{"compound": "Ti₄NbCN₄", "space_group": "R3̄m", "method": "HSEsol", "density of states within about 0.4 eV of the Fermi level [states/eV per atom]": 0.299}
{"compound": "D03 Ta₃W", "space_group": "Fm3̄m", "system": "(110) facet, 9.2 Å film", "method": "HSE12", "computed band gap [eV]": 0.00}
{"compound": "Ti₂MnFe", "space_group": "Fm3̄m", "system": "(110) facet, 6.2 Å film", "method": "r²SCAN", "remark": "doubtful", "magnetic moment [μB per atom]": 0.59}
{"compound": "Cu2HgSnS4", "space_group": "I-42m", "system": "Pt substituting for Sn, 1 in 5", "method": "PBEsol", "substitution energy [eV]": 1.50}
{"compound": "PdAu₂Sn₆", "space_group": "C2/m", "system": "(100) facet, 20.2 Å film", "method": "r²SCAN", "work function [eV]": 4.41}
{"compound": "hexagonal HfB₂", "method": "PBEsol", "density of states within about 0.4 eV of the Fermi level [states/eV per atom]": 0.098}
{"compound": "Ca₂NI", "space_group": "P6₃/mmc", "system": "La_Ca defect, 1 in 16", "method": "TASK", "net spin moment of the cell [μB]": 1, "largest spin moment on one atom [μB]": 0.160}
{"compound": "L12 TiPt₃", "space_group": "Pm3̄m", "system": "Mo_Pt defect, 1 in 24", "method": "AM05", "remark": "doubtful", "density of states within about 0.4 eV of the Fermi level [states/eV per atom]": 0.541}
{"compound": "La3Pd", "system": "(100) film, about 7 Å thick", "method": "PBEsol+SOC", "work function [eV]": 2.99}
{"compound": "L12 MnNi3", "space_group": "Pm-3m", "method": "LDA", "density of states within about 0.4 eV of the Fermi level [states/eV per atom]": 1.185, "spin polarisation near the Fermi level [%]": 33.17, "largest spin moment on one atom [μB]": 2.683, "observed": "ordered moment = 3.18 μB (for Mn, ordered alloy, average Mn moment)"}
{"compound": "ScPdZn₄", "space_group": "F4̄3m", "system": "V_Pd⁰ defect, 24-atom cell, from the pure elements", "method": "HSE06", "remark": "doubtful: it includes the strain energy of another functional's geometry", "formation energy [eV]": 2.43}
{"compound": "TiPt₈", "space_group": "I4/mmm", "method": "r²SCAN+SOC", "remark": "doubtful: it includes the strain energy of another functional's geometry", "formation energy [eV per atom]": -0.46}
{"compound": "Hf6RuAl2", "space_group": "P-62m", "system": "neutral Ru-on-Al antisite, 27-atom cell", "method": "r²SCAN", "density of states within about 0.4 eV of the Fermi level [states/eV per atom]": 0.917}
{"compound": "La₄AsTe₃", "space_group": "R3̄m", "system": "V_La⁰ defect (next to 3 As and 3 Te), 32-atom cell", "method": "r²SCAN", "mean outward shift of the defect site's first shell of neighbours [Å]": 0.041, "largest shift of a host atom [Å]": 0.104}
{"compound": "TaSiTe", "space_group": "P4/nmm", "system": "2D sheet, 1 layer", "method": "r²SCAN+D3(BJ)", "formation energy [eV per atom]": -0.37}
{"compound": "Mg14GaSn", "space_group": "P-6m2", "system": "neutral Ga-on-Mg antisite (next to 12 Mg), 32-atom cell, from the pure elements", "method": "SG4", "remark": "doubtful: it includes the strain energy of another functional's geometry", "formation energy [eV]": -0.39}
{"compound": "SrGeF₆", "space_group": "Immm", "method": "r²SCAN", "computed band gap [eV]": 7.20}
{"compound": "Ti₂Pd₃", "space_group": "Cmcm", "system": "(100) facet, 7.0 Å film", "method": "HSE06", "density of states within about 0.2 eV of the Fermi level [states/eV per atom]": 0.703}
{"compound": "TiSnTaS6", "space_group": "Cm", "method": "r²SCAN", "density of states within about 0.4 eV of the Fermi level [states/eV per atom]": 0.324}
{"compound": "Pb₃CdS₂Se₂", "space_group": "R3̄m", "system": "(112̄0) facet, 4.2 Å film", "method": "HSE06", "computed smallest direct gap [eV]": 2.749}
{"compound": "VMnAl₂", "space_group": "F4̄3m", "system": "(110) facet, 8.3 Å film", "method": "PBEsol+DMFT", "largest lasting moment of a d shell in the paramagnet [μB]": 2.040, "largest instantaneous moment of a d shell [μB]": 2.731}
{"compound": "SnTaO₃", "space_group": "C2", "system": "(100) facet, 7.7 Å film", "method": "r²SCAN", "computed smallest direct gap [eV]": 0.769}
{"compound": "Ca2Pd2Si", "space_group": "Fdd2", "system": "Ta substituting for Ca, 1 in 12", "method": "SG4", "remark": "doubtful: it includes the strain energy of another functional's geometry", "substitution energy [eV]": 3.08}
{"compound": "BaCoSi₂", "space_group": "Pmmn", "system": "Y_Ba defect, 1 in 8", "method": "HSE06", "remark": "doubtful: it includes the strain energy of another functional's geometry", "substitution energy [eV]": -0.52}